Calculated properties

Q: What does SCAN give for a 2D sheet of tin carbide?
A: The E_vac − E_VBM is 4.71 eV.

Q: What does HSE06@PBE give for a 2D sheet of γ-gallium(II) selenide (2 layers)?
A: The E_vac − E_VBM is 5.85 eV.
As measured, GaSe (phase not stated) has an ionisation energy of 5.4 eV.

Task: estimate the DFT-PBEsol result for a sheet of ZrTiSeS5 (remark: doubtful).
Answer: E_vac − E_VBM 5.69 eV

Task: estimate the DFT (r2SCAN) result for the (11-20) face of rhombohedral ordered HgS0.6Te0.4 in R3m (4.4 Å film).
Answer: E_vac − E_VBM 5.45 eV

Q: What does AM05 give for the (010) face of monoclinic In3AlGaP5 in Cm (4.0 Å film)?
A: The E_vac − E_VBM is 5.43 eV.

Q: What does DFT-PBE give for a 2D sheet of monoclinic SnGeSSe in Pm (1 layer) (remark: doubtful)?
A: The E_vac − E_VBM is 4.91 eV.

Q: What does DFT (LDA) give for a 2D sheet of monoclinic Ga6TeSe5 in Cm (1 layer) (remark: doubtful)?
A: The E_vac − E_VBM is 5.56 eV.

Q: What does DFT (r2SCAN) give for the (010) surface of BeCd4Se2Te3 in Cm (8.6 Å film)?
A: The E_vac − E_VBM is 5.78 eV.

Task: estimate the DFT-PBE result for the (11-20) face of trigonal CdHgSeTe in P3m1 (4.5 Å film).
Answer: E_vac − E_VBM 5.50 eV

Q: What does DFT (r2SCAN) give for the (10-10) face of wurtzite boron phosphide (11.1 Å film)?
A: The E_vac − E_VBM is 5.18 eV.

Task: estimate the DFT-PBEsol result for a 2D sheet of hexagonal TiSSe in P6_3mc (2 layers) (remark: doubtful).
Answer: E_vac − E_VBM 6.03 eV

Q: What does DFT-PBE give for the (11-20) face of 2H-silicon carbide in P6_3mc (6.2 Å film, hydrogen-capped)?
A: The E_vac − E_VBM is 5.30 eV.